r²SCAN run on K3OsNb2O9 (P63/mmc) finished: incompressibility = 138 GPa